{"formula": "gas-phase dissociation GaMe2(NC4H8) → GaMe(NC4H8) + CH3", "case": "ligand: pyrrolidino", "xc": "PBE0-D3(BJ)//ωB97X-D3(BJ)", "remark": "not checked against measurements", "bond strength (BDE, 0 K) [eV]": 3.18}
{"formula": "splitting of a free SFCl molecule into neutral SCl and F fragments", "xc": "PBE0-D3(BJ)//ωB97X-D3(BJ)", "remark": "not checked against measurements", "bond strength (BDE, 0 K) [eV]": 3.43}
{"formula": "the gas-phase dissociation BCl2(Me-amd) → BCl2 + Me-amd", "case": "Me-amd: N,N'-dimethylacetamidinato", "xc": "ωB97M-V//ωB97X-D3(BJ)", "remark": "not checked against measurements", "bond strength (BDE, 0 K) [eV]": 5.41}
{"formula": "gas-phase dissociation Sn(NHMe)(NEtMe) → Sn(NEtMe) + NHMe", "xc": "B2GP-PLYP-D3(BJ)//ωB97X-D3(BJ)", "remark": "not checked against measurements", "bond strength (BDE, 0 K) [eV]": 2.91}
{"formula": "gas-phase dissociation MoCpCl(CO)2 → MoCl(CO)2 + Cp", "xc": "ωB97M-V//ωB97X-D3(BJ)", "remark": "not checked against measurements; a ground state's spin is unsure", "bond strength (BDE, 0 K) [eV]": 3.98}
{"formula": "gas-phase dissociation Si(vinyl)4 → Si(vinyl)3 + C2H3", "xc": "ωB97M-V//ωB97X-D3(BJ)", "remark": "not checked against measurements", "bond strength (BDE, 0 K) [eV]": 4.16}
{"formula": "gas-phase dissociation SnH3(OiPr) → SnH3 + OiPr", "xc": "CCSD(T)//ωB97X-D3(BJ)", "remark": "not checked against measurements", "bond strength (BDE, 0 K) [eV]": 3.45}
{"formula": "splitting of a free SnCl₃I molecule into neutral SnCl₃ and I fragments", "xc": "B2GP-PLYP-D3(BJ)//ωB97X-D3(BJ)", "remark": "not checked against measurements", "bond strength (BDE, 0 K) [eV]": 2.45}
{"formula": "reaction Ga(OH₂)(g) → Ga(g) + H₂O(g)", "xc": "CCSD(T)//ωB97X-D3(BJ)", "remark": "not checked against measurements", "bond strength (BDE, 0 K) [eV]": 0.16}
{"formula": "splitting of a free SO(OH) molecule into neutral S(OH) and O fragments", "xc": "B2GP-PLYP-D3(BJ)//ωB97X-D3(BJ)", "remark": "not checked against measurements", "bond strength (BDE, 0 K) [eV]": 4.87}
{"formula": "splitting of a free ZrOI molecule into neutral ZrI and O fragments", "xc": "CCSD(T)//ωB97X-D3(BJ)", "remark": "not checked against measurements; some of this molecule's thresholds have a large triples correction; a ground state's spin is unsure", "bond strength (BDE, 0 K) [eV]": 8.07}
{"formula": "splitting of a free CF₃OH molecule into neutral CF₃O and H fragments", "case": "parent molecule: trifluoromethanol", "xc": "ωB97M-V//ωB97X-D3(BJ)", "remark": "not checked against measurements", "bond strength (BDE, 0 K) [eV]": 5.00}
{"formula": "splitting of a free GaH₂F molecule into neutral GaH₂ and F fragments", "xc": "B2GP-PLYP-D3(BJ)//ωB97X-D3(BJ)", "remark": "not checked against measurements", "bond strength (BDE, 0 K) [eV]": 5.70}
{"formula": "gas-phase dissociation PdCp → Pd + Cp", "xc": "r2SCAN-D4//ωB97X-D3(BJ)", "remark": "not checked against measurements; a structure keeps a stray imaginary mode", "bond strength (BDE, 0 K) [eV]": 2.12}
{"formula": "gas-phase dissociation TaCl4(OMe) → TaCl3(OMe) + Cl", "xc": "ωB97M-V//ωB97X-D3(BJ)", "remark": "not checked against measurements", "bond strength (BDE, 0 K) [eV]": 3.82}
{"formula": "gas-phase dissociation Bi(vinyl)3 → Bi(vinyl)2 + C2H3", "xc": "ωB97M-V//ωB97X-D3(BJ)", "remark": "not checked against measurements", "bond strength (BDE, 0 K) [eV]": 2.40}
{"formula": "the gas-phase dissociation GeH2F → GeHF + H", "xc": "PBE0-D3(BJ)//ωB97X-D3(BJ)", "remark": "not checked against measurements", "bond strength (BDE, 0 K) [eV]": 1.86}
{"formula": "splitting of a free ReO₂Cl₃ molecule into neutral ReOCl₃ and O fragments", "xc": "PBE0-D3(BJ)//ωB97X-D3(BJ)", "remark": "not checked against measurements", "bond strength (BDE, 0 K) [eV]": 4.38}
{"formula": "splitting of a free IrOF molecule into neutral IrF and O fragments", "xc": "ωB97M-V//ωB97X-D3(BJ)", "remark": "not checked against measurements; unsure, as CCSD(T) disagrees; includes a large, rough spin-orbit shift", "bond strength (BDE, 0 K) [eV]": 5.50}
{"formula": "the gas-phase dissociation C6H5Br → C6H4Br (SMILES Brc1[c]cccc1) + H", "case": "parent molecule: bromobenzene", "xc": "B2GP-PLYP-D3(BJ)//ωB97X-D3(BJ)", "remark": "not checked against measurements", "bond strength (BDE, 0 K) [eV]": 4.84}
{"formula": "splitting of a free AlF₂I molecule into neutral AlF₂ and I fragments", "xc": "CCSD(T)//ωB97X-D3(BJ)", "remark": "not checked against measurements", "bond strength (BDE, 0 K) [eV]": 3.45}
{"formula": "the gas-phase dissociation CH2FCF2 → CH2FCF + F", "case": "parent molecule: 1,1,2-trifluoroethyl radical", "xc": "ωB97M-V//ωB97X-D3(BJ)", "remark": "not checked against measurements", "bond strength (BDE, 0 K) [eV]": 4.53}
{"formula": "gas-phase dissociation CH2=CMeCOOMe → CH3C(CH2)C(O)OCH2 + H", "case": "parent molecule: methyl methacrylate", "xc": "r2SCAN-D4//ωB97X-D3(BJ)", "remark": "not checked against measurements; a structure keeps a stray imaginary mode", "bond strength (BDE, 0 K) [eV]": 3.93}
{"formula": "splitting of a free WO₂Br molecule into neutral WO₂ and Br fragments", "xc": "ωB97M-V//ωB97X-D3(BJ)", "remark": "not checked against measurements; spin-contaminated", "bond strength (BDE, 0 K) [eV]": 4.12}